Computed values

1. bare Ru(0001), Si atom (bonded to O and 3 C) of intact adsorbed SiMe3(OH), coverage 0.99 per nm²: r2SCAN ΔSCF on r2SCAN+rVV10 geometries (remark: not checked against measurements) initial-state part of the Si 2p3/2 shift (relative to Si bonded to O and 3 C in gaseous SiMe3(OH), after adding the adsorbate-free surface's work function) 1.63 eV
2. 4H-SiC (No. 186), Cl substitutional on C adjacent to a vacant Si site (Cl_C–Va_Si), 4H polytype, charge +2, spin 3/2, on the hexagonal site of Si and the quasi-cubic site of C, about Cs symmetry, nucleus: Si with 4 C at 1.84 to 1.90 Å, 1.84 Å from the atom with the most spin: hybrid DFT (HSE06) (remark: a state with opposed spins is lower; the ground state is unsure) atomic spin population (Voronoi partitioning) 0.012 electrons, local s-channel spin population (PAW-sphere projection) -0.004 electrons, site-projected net spin of p character (PAW sphere) -0.008 electrons, d-orbital spin population in the atom's PAW sphere 0.012 electrons
3. ordered Hf0.5Zr0.5O2 (No. 7), Si substitutional on Hf (Si_Hf), polar orthorhombic phase, Hf and Zr in alternate (001) planes, charge -1, spin 1/2, about C1 symmetry, nucleus: O with 1 Si at 1.67 Å, 1 Hf at 2.17 Å and 1 Zr at 2.24 Å, 1.67 Å from the atom with the most spin: DD-PBE0 on HSE06 geometries isotropic hyperfine interaction with the oxygen-17 nucleus -66.5 MHz, anisotropic ¹⁷O hyperfine coupling constant b (A∥ = a + 2b) -10.6 MHz, atomic spin population (Voronoi partitioning) 0.066 electrons
4. Hf0.5Zr0.5O2:In (Pca2₁, 18.8% cation-site substitution, 4.69% of O sites vacant for charge balance), stress-free, one quasi-random Hf13Zr13In6O61 cell: hybrid DFT (HSE06) (remark: not checked against measurements; the polar phase is strongly distorted; a more distorted form of the stress-free polar phase is lower) VRH bulk modulus 200 GPa, isotropic aggregate shear modulus, (GV + GR)/2 81 GPa
5. EtSH adsorbed on Si0.5Ge0.5(100)-(2×1), with one Cl on each dimer atom, coverage 0.82 per nm², intact: r2SCAN+rVV10 (remark: one random arrangement of the alloy) total Bader charge summed over the adsorbate atoms, net of nuclear charge 0.01 e, vacuum energy level shift on adsorption 0.25 eV
6. amorphous SiO2 surface with an OH density of 4.1 nm⁻², reaction Mo(MeCp)(CO)2(NO) → Mo(MeCp)(CO)(NO)* + CO (Mo(MeCp)(CO)2(NO) = dicarbonyl(methylcyclopentadienyl)(nitrosyl)molybdenum), 1.45 nm² cell: optB88-vdW//r2SCAN+rVV10 (remark: r2SCAN+rVV10 missed its lab check on barriers; a lower path may exist; one patch of a glass that a learned potential made; the slab has a lower form) reaction barrier from the adsorbed state 2.08 eV, ETS relative to the separated reactants 0.68 eV
7. am-InGaZnO4, O atom (neighbours Ga at 1.88 Å (which has 4 O), Zn at 1.99 Å (4 O), Zn at 2.11 Å (4 O), In at 2.26 Å (5 O); 1.75 Å from the defect) at an O vacancy (charge +2; the missing O was bonded to 1 In and 2 Zn; nearest metals In at 2.2 Å, Zn at 2.4 Å, Zn at 2.5 Å, Ga at 2.7 Å and Ga at 2.8 Å): r2SCAN with a full core hole (remark: such values missed their lab check; a learned potential made the glass) ΔE_onset (O K-edge XAS, relative to the same atom without the defect) -0.16 eV, shift of the intensity-weighted mean energy of the O K-edge absorption vs. the same atom with the defect absent 0.17 eV
8. Hf0.25Zr0.75O2:Ge (3.12 cat%) in the monoclinic P21/c phase, stress-free, one quasi-random Zr24Hf7GeO64 cell: r2SCAN+rVV10 (remark: not checked against measurements) short lattice constant of the pseudocubic cell 5.116 Å, intermediate edge length of the pseudocubic cell 5.190 Å, longest edge of the pseudocubic cell 5.308 Å
9. Ta–Ir pair (neutral atoms, isolated), lowest electronic state found, head-on collision, by centre-of-mass energy: scalar-relativistic PBE0 (remark: not checked against measurements) apsis of the collision at 300 eV 0.984 Å, apsis of the collision at 1000 eV 0.761 Å, apsis of the collision at 3000 eV 0.580 Å
10. Si(111) whose top-layer Si atoms each carry one H, etch step (*Si)SiI3 + H(g) → *Si• + SiHI3(g) (H• breaking the last Si-Si back bond), 1.15 nm² cell: HSE06-D3(BJ)//r2SCAN+rVV10 (remark: this method missed its lab check on barriers; no saddle was found; semilocal DFT tends to lower or remove radicals' barriers; the barrier from the intact adsorbed state is unknown) overall barrier including desorption (largest rise from any state to a later one) 0.72 eV
11. RuSi (No. 221), W substitutional on Ru (W_Ru): LAK + defect scattering theory (remark: not checked against measurements; may not be converged with the cell's size) specific residual resistivity (dilute limit) 5.01 μΩ cm per at.%
12. RuCpEt(CO)2 adsorbed on bare Cu(111), coverage 1.14 per nm², intact: r2SCAN+rVV10 min. d(H–Cu), adsorbate H to surface Cu 1.99 Å, largest C-H bond length change upon adsorption 0.022 Å, largest Ru-C bond length change upon adsorption -0.011 Å
13. adsorbate-free Mo(110), Ru atom (bonded to 7 C, and to Mo of the surface) of intact adsorbed tricarbonyl(1,3-cyclohexadiene)ruthenium, coverage 0.89 per nm²: PBEsol ΔSCF on r2SCAN+rVV10 geometries (remark: not checked against measurements; less sure for a transition metal in a compound) core-level Ru 3d5/2 binding-energy shift (relative to Ru bonded to 7 C in gaseous Ru(chd)(CO)3, after adding the adsorbate-free surface's work function) -1.91 eV
14. an isolated pair of neutral Li and K atoms, lowest electronic state found, classical scattering by the repulsive part of the potential, by centre-of-mass energy: scalar-relativistic r2SCAN (remark: not checked against measurements) momentum-transfer cross section at 100 eV 1.74 Å², momentum-transfer cross section at 300 eV 0.760 Å², momentum-transfer cross section at 1000 eV 0.283 Å², momentum-transfer cross section at 3000 eV 0.0919 Å²
15. gas-phase reaction Y(SiH3)Cl2 → YCl2 + SiH3: a collision-limit estimate on CCSD(T)//PBE0-D3(BJ) (remark: not checked against measurements) common logarithm of an upper bound on the high-pressure-limit rate constant in s⁻¹ at 200 °C -9.6, common logarithm of an upper bound on the high-pressure-limit rate constant in s⁻¹ at 300 °C -4.9, common logarithm of an upper bound on the high-pressure-limit rate constant in s⁻¹ at 400 °C -1.7
16. zinc blende InP, Nb substitutional on In (Nb_In), charge +2, no free-carrier scattering, 1e20 defects/cm³: r2SCAN + T-matrix and Boltzmann transport (remark: this method missed its lab check on dopants that give free carriers) lattice thermal conductivity κL at 300 K in the mass-only approximation for defect scattering 56.8 W m⁻¹ K⁻¹
17. MgCl2(s) (R-3m), etch reaction MgCl2(s) + 2 THF(g) → MgCl2(THF)2(g): ωB97M-V//r2SCAN+rVV10 (remark: only r2SCAN+rVV10 has a lab check's verdict) overall energy of reaction per atom etched 0.23 eV
18. initially clean m-ZrO2(-111) after O → 2 Br exchange at 0.8 O sites per nm², reaction O(surface) + 2 HBr(g) → 2 Br(surface) + H2O(g), 1.33 nm² cell: rev-vdW-DF2//r2SCAN+rVV10 (remark: not checked against measurements) avg. reaction energy, zero to current coverage -2.17 eV
19. ZnTe (No. 216), four-layer hexagonal inclusion on (111), both faces together, repeated every 57 Å: TASK on r2SCAN geometries (remark: not checked against measurements; a shift away from the gap comes only from the repetition) computed bandgap narrowing 0.000 eV, VBM shift relative to the perfect crystal 0.014 eV, CBM shift relative to the perfect crystal 0.014 eV
20. amorphous In-Ga-Zn oxide (In:Ga:Zn = 5:1:6), O atom (bonded to 1 In, 1 Ga and 2 Zn; 3.17 Å from the defect) at an O vacancy holding one H (charge +1; as H on metal; the missing O was bonded to 1 In, 1 Ga and 2 Zn; nearest metals Zn at 1.9 Å, In at 2.0 Å, Ga at 2.9 Å, Zn at 3.5 Å and Zn at 3.6 Å): DFT (r2SCAN) (remark: not checked against measurements; a learned potential made the glass; includes a lasting rearrangement of the glass; without the cell's charged background, about 0.2 eV higher per unit of positive charge; with the core hole its sign may differ) initial-state O 1s binding energy relative to the average for oxygen in the defect-free film 0.00 eV, initial-state O 1s core-level binding energy shift relative to the same atom in the defect-free structure -0.01 eV
21. amorphous HfO2 surface with an OH density of 6.7 nm⁻², ethanethiol adsorbed, 1.19 nm² cell, gas at 10 Pa: transition-state theory on r2SCAN+rVV10 (remark: not checked against measurements; one patch of a glass that a learned potential made) common logarithm of the fraction of sites occupied by the intact molecule at equilibrium at 250 °C, disregarding reactions -4.3
22. the reaction Al(Me-amd)(CH3)* → Al(Me-amd)* + CH3* on Al-terminated θ-CuAl2(001) precovered with 8.2 N per nm², 1.46 nm² cell, Me-amd: N,N'-dimethylacetamidinate: optB88-vdW//rev-vdW-DF2 (remark: this method puts whole depositions too far uphill; the surface itself rearranges; the search may have missed a lower arrangement of the layer; may include a further rebuilding of the surface) energy change of the surface reaction, each species adsorbed on its own 1.10 eV
23. Y3Os8B6 (No. 69), r2SCAN structure, axes a < b < c: r2SCAN + spin-orbit coupling specific Sharvin conductance, (111) plane 0.363 ×10¹⁵ S/m²
24. amorphous oxide of In and Zn in the atomic ratio 1:2, O atom (bonded to 1 In and 3 Zn; 3.15 Å from the defect) at interstitial H (charge -1; as H on metal; nearest metals Zn at 1.6 Å, In at 1.9 Å, Zn at 2.7 Å, Zn at 2.8 Å and Zn at 2.8 Å): LAK on r2SCAN geometries (remark: such values missed their lab check; a learned potential made the glass; the structure isn't a minimum in HSE06; usually not the lowest form at this charge) electric quadrupole coupling constant C_Q of the O-17 nucleus 3.11 MHz